Calculated properties

C on Si's site near the interface of nitrided SiO2 on 4H-SiC(11-20), 2.3 Å into the 4H-SiC from interface 1, at a site bonded to 3 C + 1 N by DFT-HSE06 (remark: one site in one model; shallow levels aren't counted) → stable charge across the gap of 4H-SiC 0.00 e